DFT results

## ZnTiWO6 in No. 8, +2% [100] uniaxial strain, lateral dimensions fixed
LDA results
remark: doubtful
reciprocal of the direction-averaged inverse hole effective mass: 1.947 m_0

## Ga3SbN4 in No. 215
PBEsol results
ρ: 6.159 g/cm3
average distance from each atom to its closest neighbor: 2.016 Å
a-axis length: 4.708 Å
Sb-site bond length averaged over the 4 nearest neighbours: 2.205 Å